We ran r2SCAN on Cd2MgHg2ZnS6 in Cm (-3% biaxial strain in the (001) plane) (remark: doubtful) and found that its average high-frequency dielectric constant is 5.946 and its direction-averaged n(0) is 2.438.
When tetragonal CsKRb₂Mg₄Bi₄ in I4mm is calculated with r2SCAN (remark: doubtful), the average high-frequency dielectric constant is 7.948 and the direction-averaged n(0) is 2.819.
When CsNa2As in Fm-3m is calculated with SOGGA (remark: doubtful), the average high-frequency dielectric constant is 10.17 and the direction-averaged n(0) is 3.189.
We ran PBEsol on B2Al4P5As in P3m1 (remark: doubtful) and found that its average high-frequency dielectric constant is 9.633 and its direction-averaged n(0) is 3.104.
We ran r2SCAN+D4 on monoclinic Cs₃Tl₂InO₆ in C2/m and found that its average high-frequency dielectric constant is 4.811 and its direction-averaged n(0) is 2.193.
We ran PBEsol on cubic calcium bromide fluoride in F-43m and found that its average high-frequency dielectric constant is 3.017, its direction-averaged n(0) is 1.737 and its birefringence (n_e − n_o) is 0.000.
When rhombohedral MgLa₂SiO₆ in R-3 is calculated with SOGGA11, the average high-frequency dielectric constant is 4.897, the direction-averaged n(0) is 2.213 and the birefringence (n_e − n_o) is 0.027.
When monoclinic LiCu₂VS₃Se in Cm is calculated with PBEsol (remark: doubtful), the average high-frequency dielectric constant is 5.989 and the direction-averaged n(0) is 2.447.